| Compound | Case | Functional | Remark | Result |
|---|---|---|---|---|
| Ti-doped t-ZrO2 (P42/nmc, 12.5% Ti on cation sites) | epitaxially strained to the (111) plane of the polar phase at +2% biaxial strain, in its own lowest-energy orientation, single Zr28Ti4O64 SQS | r2SCAN+rVV10 | the tetragonal cell is distorted, and is tetragonal only on average | Ti effective coordination number 4.9; d_mean(Ti), bond length 1.928 angstrom; Zr effective coordination number 6.2; d_mean(Zr), bond length 2.132 angstrom; O effective coordination number 3.0; d_mean(O), bond length 2.098 angstrom |
| P21/c HfO2 with 6.25% of the cations replaced by Ti | epitaxially strained to the (111) plane of the polar phase at 0% biaxial strain, in its own lowest-energy orientation, single Hf30Ti2O64 SQS | r2SCAN+rVV10 | the monoclinic phase is strongly distorted | Ti effective coordination number 5.3; d_mean(Ti), bond length 1.963 angstrom; Hf effective coordination number 6.2; d_mean(Hf), bond length 2.111 angstrom; O effective coordination number 3.1; d_mean(O), bond length 2.103 angstrom |
| polar orthorhombic (Pca21) ZrO2 with Ti on 6.25% of the cation sites | clamped to the polar phase's (001) plane at -2% biaxial strain, in its own lowest orientation, one quasi-random Zr30Ti2O64 cell | r2SCAN+rVV10 | - | Ti effective coordination number 5.6; d_mean(Ti), bond length 2.001 angstrom; Zr effective coordination number 6.7; d_mean(Zr), bond length 2.143 angstrom; O effective coordination number 3.3; d_mean(O), bond length 2.130 angstrom |
| perovskite-phase SrTiO3 | (001) epi layer, fully strained to LaNiO3, sp. gr. I4cm | r2SCAN+rVV10 | not checked against measurements | effective coordination number (ECoN) of Ti 5.7; greatest distance of any Ti atom from its ideal site 0.12 angstrom; greatest distance of any O atom from its ideal site 0.24 angstrom |
| anatase-phase TiO2 in which 1 Be and 2 Ta replace Ti atoms in a cell of 16 formula units | lowest-energy configuration found, zero stress, space group P1 | r2SCAN+rVV10 | not checked against measurements | effective coordination number (ECoN) of Ti 5.9; greatest distance of any Ti atom from its ideal site 0.07 angstrom; average bond length at the Be sites 1.560 angstrom; shortest nearest-neighbour bond length at Be sites 1.537 angstrom; effective coordination number (ECoN) of Be 3; greatest distance of any Be atom from its ideal site 0.88 angstrom |
| Ga-substituted perovskite SrTiO3 (1 Ga_Ti + 1 H_i per 8 f.u.) | lowest-energy configuration found, zero stress, space group Pm | r2SCAN+rVV10 | not checked against measurements; its symmetry isn't settled | effective coordination number (ECoN) of Ti 5.8; greatest distance of any Ti atom from its ideal site 0.18 angstrom; average bond length at the Ga sites 1.975 angstrom; shortest nearest-neighbour bond length at Ga sites 1.923 angstrom; effective coordination number (ECoN) of Ga 5.9; greatest distance of any Ga atom from its ideal site 0.07 angstrom |
| Hf0.5Zr0.5O2 (Pca2₁) doped with Ti at 6.25% of the cation sublattice | (001) layer biaxially strained by +2%, one Hf15Zr15Ti2O64 quasirandom cell, no configurational averaging | r2SCAN+rVV10 | - | Ti effective coordination number 5.4; d_mean(Ti), bond length 1.981 angstrom; Hf effective coordination number 6.5; d_mean(Hf), bond length 2.134 angstrom; Zr effective coordination number 6.5; d_mean(Zr), bond length 2.151 angstrom |
| tetragonal (P42/nmc) Hf0.5Zr0.5O2 with Ti on 12.5% of the cation sites | stress-free, one quasi-random Hf14Zr14Ti4O64 cell | r2SCAN+rVV10 | the tetragonal cell is distorted, and is tetragonal only on average | Ti effective coordination number 4.8; d_mean(Ti), bond length 1.914 angstrom; Hf effective coordination number 6.3; d_mean(Hf), bond length 2.117 angstrom; Zr effective coordination number 6.5; d_mean(Zr), bond length 2.141 angstrom |
| rutile TiO2 with 2 Al for Ti and 1 O vacancy in 16 formula units | lowest arrangement found, (101) film strained 50% of the way to the lattice of SnO2, space group P1 | r2SCAN+rVV10 | not checked against measurements; the rutile cell can't hold a distortion that may lower it; for one orientation of the dopants | effective coordination number (ECoN) of Ti 5.4; greatest distance of any Ti atom from its ideal site 0.40 angstrom; greatest distance of any O atom from its ideal site 0.16 angstrom |
| perovskite-phase PbTiO3 | (001) layer biaxially strained by -3%, P4mm space group | r2SCAN+rVV10 | not checked against measurements; functionals give different forms of the perovskite cell | effective coordination number (ECoN) of Ti 4.7; greatest distance of any Ti atom from its ideal site 0.37 angstrom; greatest distance of any O atom from its ideal site 0.01 angstrom |
| perovskite SrTiO3 with 1 Sr for Ti and 1 O vacancy in 8 formula units | lowest arrangement found, stress-free, space group P1 | r2SCAN+rVV10 | not checked against measurements | effective coordination number (ECoN) of Ti 5.1; greatest distance of any Ti atom from its ideal site 0.27 angstrom; greatest distance of any O atom from its ideal site 0.48 angstrom |
| polar orthorhombic Hf0.5Zr0.5O2 whose cation sites are 12.5% Y and 6.25% Ti, with 3.12% of the O sites vacant to compensate | zero external stress, random alloy modelled by one Hf13Zr13Y4Ti2O62 SQS | r2SCAN+rVV10 | - | Ti effective coordination number 5.4; d_mean(Ti), bond length 1.958 angstrom; O effective coordination number 3.3; d_mean(O), bond length 2.131 angstrom |
| Ti-site-substituted CaTiO3 in the perovskite structure (5 Sn per 8 f.u.) | one SQS supercell relaxed to zero stress, P1 symmetry | r2SCAN+rVV10 | not checked against measurements | effective coordination number (ECoN) of Ti 5.7; greatest distance of any Ti atom from its ideal site 0.12 angstrom; average bond length at the Sn sites 2.052 angstrom; shortest nearest-neighbour bond length at Sn sites 2.033 angstrom; effective coordination number (ECoN) of Sn 6; greatest distance of any Sn atom from its ideal site 0.01 angstrom |
| perovskite CaTiO3 with 1 Ga for Ti and 1 interstitial H in 8 formula units | lowest arrangement found, stress-free, space group P1 | r2SCAN+rVV10 | not checked against measurements | effective coordination number (ECoN) of Ti 5.9; greatest distance of any Ti atom from its ideal site 0.20 angstrom; average bond length at the Ga sites 1.975 angstrom; shortest nearest-neighbour bond length at Ga sites 1.912 angstrom; effective coordination number (ECoN) of Ga 5.9; greatest distance of any Ga atom from its ideal site 0.10 angstrom |
| rutile TiO2 with 2 Ga for Ti and 1 O vacancy in 8 formula units | lowest arrangement found, (101) film clamped to the lattice of MoO2, space group P1 | r2SCAN+rVV10 | not checked against measurements; for one orientation of the dopants | effective coordination number (ECoN) of Ti 5.2; greatest distance of any Ti atom from its ideal site 0.33 angstrom; greatest distance of any O atom from its ideal site 0.24 angstrom |
| rutile TiO2 supercell (8 formula units) containing 1 interstitial H plus 1 Al substituting for Ti | (110) epilayer, 0% biaxial strain, most stable atomic arrangement identified, sp. gr. P1 | r2SCAN+rVV10 | not checked against measurements | effective coordination number (ECoN) of Ti 5.7; greatest distance of any Ti atom from its ideal site 0.23 angstrom; greatest distance of any O atom from its ideal site 0.22 angstrom; average bond length at the H sites 0.980 angstrom; shortest nearest-neighbour bond length at H sites 0.980 angstrom; effective coordination number (ECoN) of H 1 |
| Ca3Ti2O7 (Ruddlesden-Popper) | stress-free, space group Cmc21 | r2SCAN+rVV10 | not checked against measurements | effective coordination number (ECoN) of Ti 6; greatest distance of any Ti atom from its ideal site 0.09 angstrom; greatest distance of any O atom from its ideal site 0.45 angstrom |
| Ti-doped orthorhombic Pbcn HfO2 with 37.5% of cation sites doped | zero external stress, random alloy modelled by one Hf20Ti12O64 SQS | r2SCAN+rVV10 | - | Ti effective coordination number 5.5; d_mean(Ti), bond length 1.958 angstrom; Hf effective coordination number 5.8; d_mean(Hf), bond length 2.068 angstrom; O effective coordination number 2.8; d_mean(O), bond length 2.021 angstrom |